DFT (r2SCAN) gives an O atom (bonded to 2 In and 1 Ga; 2.68 Å from the defect) at an O vacancy (charge +2; the missing O was bonded to 2 In and 2 Ga; nearest metals Ga at 2.2 Å, In at 2.3 Å, In at 2.5 Å, Ga at 2.8 Å and Zn at 3.3 Å) in amorphous In-Ga-Zn oxide (In:Ga:Zn = 4:1:1) (remark: not checked against measurements; a learned potential made the glass; includes a lasting rearrangement of the glass; without the cell's charged background, about 0.2 eV higher per unit of positive charge; with the core hole its sign may differ) an initial-state O 1s binding-energy shift (relative to its element's mean in the defect-free film) of 0.61 eV and an initial-state O 1s binding-energy shift (relative to the same atom without the defect) of 0.35 eV. r2SCAN+rVV10 gives monoclinic P21/c Hf0.5Zr0.5O2 with 6.25% cation-site Ca doping and 3.12% of O sites vacant for charge compensation (in-plane lattice fixed to the polar phase's (001) plane at +2% biaxial strain, most stable orientation of this phase, one Hf15Zr15Ca2O62 special quasirandom structure) a mean Bader charge of Ca of 1.58 e, a mean Bader charge of Hf of 2.72 e, a mean Bader charge of Zr of 2.68 e and a mean Bader charge of O of -1.36 e. hybrid DFT (HSE06) gives a C-for-Ga substitution in β-Ga2O3 (space group C2/m) (Wyckoff position 4i, 4-fold coordinated by O, average bond length 1.85 Å) a distance from the C atom to its nearest neighbour, O (charge +1) of 1.27 Å and a displacement of the C atom from the lattice site (charge +1) of 0.55 Å. rev-vdW-DF2 gives Hdmap adsorbed on Ni/Si-terminated NiSi(111) (Hdmap: 1-dimethylamino-2-propanol) a zero-point energy change on adsorption of 0.05 eV, a net Bader charge on the adsorbate of -0.03 e, a work function change on adsorption (one adsorbate per 1.16 nm²) of -1.08 eV and a highest harmonic wavenumber of the adsorbate of 3673 cm-1. DFT-PBEsol predicts that polar orthorhombic (Pca21) ZrO2 with La on 6.25% of the cation sites and compensating vacancies on 1.56% of the O sites, with the dopants filling adjacent cation planes in turn, normal to the polar phase's c axis (stress-free, Zr30La2O63 cell, single domain, axis 1 the long one and 3 along the polarization as counted from fluorite) (remark: not checked against measurements) has an elastic constant C44 of 73 GPa, an elastic constant C55 of 75 GPa and an elastic constant C66 of 105 GPa. hybrid DFT (HSE06) gives La on C's site in 3C-SiC (space group F-43m) a distance from the La atom to its nearest neighbour, Si (charge +5) of 2.63 Å, a displacement of the La atom from the lattice site (charge +5) of 0.30 Å, a distance from the La atom to its nearest neighbour, C (charge +4) of 2.63 Å, a displacement of the La atom from the lattice site (charge +4) of 0.55 Å, a distance from the La atom to its nearest neighbour, Si (charge +3) of 2.52 Å and a displacement of the La atom from the lattice site (charge +3) of 0.93 Å. r2SCAN with HSE06 band edges gives Pd on Hf's site in HfO2 (space group Pca21) a zero phonon line (electron capture at charge -1) of 3.18 eV, a relaxation energy (electron capture at charge -1) of 1.17 eV, a mean phonon energy (electron capture at charge -1) of 68 meV, a lower bound on the Huang Rhys factor (electron capture at charge -1) of 17.2, a classical barrier to nonradiative capture (electron capture at charge -1) of 0.87 eV and an emission width at 300 K (electron capture at charge -1) of 0.71 eV. RPBE//rev-vdW-DF2 gives cyclo[C(CHCH3)CHCHCHCH] adsorbed on Al/Ni-terminated NiAl(110) precovered with 2.1 I per nm² (0.94 nm² cell) (remark: the same calculation in rev-vdW-DF2 missed its lab check on clean surfaces) an adsorption energy (negative if bound) of 0.33 eV and a change in adsorption energy from the clean surface (positive if weaker) of 0.05 eV. LAK on r2SCAN geometries predicts that an O atom (bonded to 2 In and 1 Ga; 3.86 Å from the defect) at an O vacancy holding two H (charge 0; as two H on metals; the missing O was bonded to 1 In and 2 Ga; nearest metals Ga at 1.8 Å, In at 2.2 Å, Ga at 2.5 Å, Ga at 2.9 Å and Ga at 3.5 Å) in amorphous In-Ga-O with In:Ga = 3:1 (remark: such values missed their lab check; a learned potential made the glass) has a quadrupole coupling C_Q of ¹⁷O of 4.42 MHz. rev-vdW-DF2 on r2SCAN+rVV10 geometries predicts that one Cu atom on free-standing graphene with a four-atom hole (one C and its three neighbours) whose 6 rim atoms each carry one H (remark: the same calculation in r2SCAN+rVV10 missed its lab check) has a binding energy (at its deepest site, against the free atom, positive if bound) of 1.47 eV, an energy relative to the free atom (at the transition state for passing through) of -0.48 eV, an energy relative to an adatom on the pristine sheet (at its deepest site) of -1.08 eV and an energy relative to an adatom on the pristine sheet (at the transition state for passing through) of -0.10 eV. r2SCAN+rVV10 gives polar Pca2₁ orthorhombic Hf0.5Zr0.5O2 (coherently strained (101) film, +1% biaxial, disorder represented by one Hf16Zr16O64 quasirandom cell, single ferroelectric domain, 1-axis long, 3-axis parallel to the fluorite-referenced polarization) (remark: not checked against measurements) an elastic constant C44 of 89 GPa, an elastic constant C55 of 88 GPa and an elastic constant C66 of 127 GPa. r2SCAN+rVV10 predicts that one Ta atom on unsupported monolayer 1H-MoS2 with a 21.8° tilt boundary of pentagon-heptagon pairs, S-S bonded (in the ground-state configuration) has a distance from the sheet's mid-plane of 0.00 Å, a Bader charge of Ta of 1.66 e, a Hirshfeld moment of Ta of 0.00 μB, a net spin moment of 1 μB, a shortest Ta-S distance of 2.37 Å and a shortest Ta-Mo distance of 2.58 Å.